Simulation summary

r²SCAN+rVV10 gives the (011) surface of ThNi3B (space group Imma) (no spin) a surface energy γ of 2.02 J/m².
DFT-r2SCAN gives the (312) surface of TiFeCo4Si2 (space group P4/mmm) a surface energy γ of 2.73 J/m².
DFT-r2SCAN gives the (010) surface of Ti2NbO5 (space group C2/m) a surface energy γ of 1.13 J/m².
DFT-r2SCAN predicts that the (110) surface of LaPd2B2C (space group I4/mmm) has a surface energy γ of 1.38 J/m².
r²SCAN+rVV10 predicts that the (40-1) surface of CaGeI4 (space group C2/m) has a surface energy γ of 0.20 J/m².
DFT-r2SCAN gives the (11-22) surface of Zr2Ni3Si (space group P63/mmc) (no spin) a surface energy γ of 2.07 J/m².
DFT-r2SCAN gives the (1-21) surface of Ba8Sr7CaBi8In8O48 (space group P1) (remark: may be polar) a surface energy γ of 1.17 J/m².
DFT-r2SCAN gives the (123) surface of Fe2Co3Ge (space group Immm) a surface energy γ of 2.22 J/m².
r²SCAN+D4 predicts that the (20-25) surface of Ga2ZrI6 (space group R-3) has a surface energy γ of 0.15 J/m².
DFT-r2SCAN predicts that the (011) surface of beta-ZnC2O4 has a surface energy γ of 0.25 J/m².
DFT-r2SCAN predicts that the (11-21) surface of MnPdGe (space group P-62m) has a surface energy γ of 1.05 J/m².
r²SCAN+D4 gives the (10-1) surface of Y6C2N (space group C2/m) a surface energy γ of 1.32 J/m².
DFT-r2SCAN gives the (21-30) surface of ScMgIn (space group P-62m) a surface energy γ of 1.19 J/m².
DFT-r2SCAN predicts that the (100) surface of Sr8Hf7TiN16 (space group C2/m) has a surface energy γ of 0.76 J/m².
DFT-r2SCAN gives the (310) surface of Cd2BeO3 (space group Cmc21) a surface energy γ of 0.91 J/m².
r²SCAN+rVV10 gives the (001) surface of La4Pb2Bi (space group I-42d) a surface energy γ of 0.98 J/m².